Simulation summary

Q: What does r2SCAN on r2SCAN+rVV10 geometries give for a C atom (in C12H34HfN4; bonded to 3 H and C; one of 4 alike) of reacted Hf(NEtMe)4 (turned into C12H34HfN4 (with H2 from the slab, on O)) on α-cristobalite SiO2(101) with 4.9 single silanols per nm² (coverage 0.61 per nm²) (remark: other products may be lower)?
A: The ground-state q_Bader(C) is 0.04 e, the q_Bader(C) with the core hole (hole charge included) is -1.08 e, the Bader electrons gained by the adsorbate upon core-hole creation (overestimates the charge transfer) is 0.08 and the range (max − min) of C 1s shifts over like atoms in the initial-state approximation is 0.38 eV.